- triclinic C₄H₈Li₂O₈ in P1̄, #2: r2SCAN+rVV10 mean Bader charge (Li) 0.90 e, mean Bader charge (H) 0.50 e, mean Bader charge (C) 1.13 e, mean Bader charge (O) -1.29 e
- K6InSb3 in P1: r2SCAN+rVV10 nearest neighbours (In–Sb) 2.79 Å, nearest neighbours (K–Sb) 3.40 Å, nearest neighbours (K–K) 3.44 Å
- Rb2PaTe3O12 in R-3m: r2SCAN unscreened plasma energy of free electrons 2.03 eV, least unscreened plasma energy over polarisations 0.32 eV, lowest plasmon 1.27 eV, interband onset 3.27 eV, width of clear window above plasmon 2.00 eV, sunlight absorbed by an opaque piece 79 %
- RbBrCl3 in P1: r2SCAN+rVV10 nearest neighbours (Cl–Cl) 2.07 Å, nearest neighbours (Br–Cl) 2.33 Å, nearest neighbours (Rb–Cl) 3.25 Å